According to r2SCAN+rVV10 on rescaled rev-vdW-DF2 geometries, I in place of one Si atom in the top plane of the Si-terminated Mo3Si(110) surface (remark: the same calculation in rev-vdW-DF2 missed its lab check on pure metals) has a ΔE for host + HI(g) → host with I replacing one Si + ½ H2(g) + Si(s) of -0.17 eV and a segregation energy relative to the equivalent site 3.2 Å below the surface (negative if this site is favored) of -5.23 eV.
At the RPBE//rev-vdW-DF2 level, Al(MeCp) adsorbed on Al/Sc-terminated Al3Sc(111) (remark: the same calculation in rev-vdW-DF2 missed its lab check) shows an E_ad (negative = bound) of -1.23 eV and a formation energy E_f with respect to solid aluminum and gaseous CH4 and H2 of 6.67 eV.